{"compound": "Ca3Rh2In3", "space_group": "P-62m", "method": "r2SCAN", "hyperbolic window width [eV]": 0.00, "mean imaginary part of the interband dielectric function from 800 to 2500 nm": 24}
{"compound": "orthorhombic RbKAs2P", "space_group": "Fmmm, no. 69", "method": "r2SCAN+rVV10", "hole effective mass along b [m_0]": 0.44, "hole eff. mass (a direction) [m_0]": 0.78, "m*_h,∥c [m_0]": 2.1}
{"compound": "trigonal CsNaNpCl6", "space_group": "P-31c, no. 163", "method": "r2SCAN+U", "neptunium site moment [μ_B]": 2.88}
{"compound": "orthorhombic TlFe3F9", "space_group": "Amm2, no. 38", "method": "r2SCAN+U", "electric field gradient V_zz at Tl [×10²¹ V/m²]": 4.71, "asymmetry parameter of the electric field gradient at Tl": 0.82}
{"compound": "tetragonal La2Rh5Zn2Sn", "space_group": "P4/mbm, no. 127", "method": "r2SCAN", "unscreened plasma frequency [eV]": 3.68, "square root of the mean-square Fermi velocity [×10⁵ m/s]": 4.72, "ρ_0λ product [×10⁻¹⁶ Ω m²]": 18.4, "smallest intraband plasma frequency [eV]": 2.88, "max. plasma freq. [eV]": 4.90, "ρλ product along the best axis [×10⁻¹⁶ Ω m²]": 11.0}
{"compound": "orthorhombic YFeNi4", "space_group": "Cmmm, no. 65", "method": "r2SCAN", "elastic constant C44 [GPa]": 62.9, "elastic constant C55 [GPa]": 87.4, "elastic constant C66 [GPa]": 60.9}
{"compound": "monoclinic CaPd3Al", "space_group": "Cm, no. 8", "method": "r2SCAN", "orbital-resolved DOS at E_F for Ca 3d (eV⁻¹ per Ca atom)": 0.17, "orbital-resolved DOS at E_F for Pd 4d (eV⁻¹ per Pd atom)": 0.13, "orbital-resolved DOS at E_F for Al 3p (eV⁻¹ per Al atom)": 0.38}
{"compound": "orthorhombic Sc4C2As", "space_group": "Cmcm, no. 63", "method": "r2SCAN", "occupied As 4p band center relative to the Fermi level [eV]": -3.20}
{"compound": "trigonal YTiSbO6", "space_group": "P312, no. 149", "method": "r2SCAN", "modulus of the oxygen nuclear quadrupole coupling e²Qq/h [MHz]": 3.93, "position of the highest-frequency peak in the oxygen NQR spectrum [MHz]": 1.12}
{"compound": "monoclinic Ca3Mg2In4", "space_group": "C2/m, no. 12", "method": "r2SCAN", "shear modulus [GPa]": 28.3, "elastic modulus [GPa]": 68.2, "Poisson ratio": 0.21, "density [g cm⁻³]": 4.31, "bulk modulus [GPa]": 37.2, "universal anisotropy index A^U": 0.38}
{"compound": "monoclinic Pt2GaGe", "space_group": "P2_1/m, no. 11", "method": "r2SCAN", "imaginary dielectric function ε_2 (interband only) at 3 eV": 16, "imaginary dielectric function ε_2 (interband only) at 5 eV": 9.6}
{"compound": "monoclinic Pd8PtAl2", "space_group": "C2/m, no. 12", "method": "r2SCAN", "volume-specific absorption cross-section σ_abs/V of a small sphere in H₂O (400–700 nm) [μm²/μm³]": 19, "volume-specific absorption cross-section σ_abs/V of a small sphere in H₂O (700–1350 nm) [μm²/μm³]": 3.9}
{"compound": "rhombohedral RbCeIn2I6", "space_group": "R3, no. 146", "method": "r2SCAN+U", "energy above the convex hull [meV atom⁻¹]": 39, "density [g cm⁻³]": 4.05}
{"compound": "SrPt3Ge2", "space_group": "P63/mmc", "method": "r2SCAN", "N(E_F) including spin-orbit coupling [per eV per atom]": 0.40}
{"compound": "PuHBr4", "space_group": "P-1", "method": "HSE06", "computed energy gap [eV]": 3.01}
{"compound": "orthorhombic PrZn3", "space_group": "Pnma, no. 62", "method": "r2SCAN", "real part of the dielectric constant at a wavelength of 633 nm": -0.57, "ε″(633 nm)": 23}